First-principles data

When a Mg atom (bonded to 3 O of the surface) of the adsorbed product of the step O-H* + O-Mg(C5H5)* → (O)2Mg* + CpH (earlier: MgCp2 binds at O-H and loses Cp as CpH) on hydroxylated α-Al2O3(0001), with 15.3 bridging OH per nm² (coverage 0.73 per nm²) is calculated with HSE06 ΔSCF on r²SCAN+rVV10 geometries (remark: its lab check passed, but had no case like this; its calibration, in a metal, may not carry over; the product may have lower forms), the EB(Mg 2p3/2) (adsorbate-free surface E_vac = 0, calibrated to one experimental line) is 54.07 eV.